Computed values

## La2PbSi2 (Cmmm)
r2SCAN+rVV10 results
volume: 26 Å³ per atom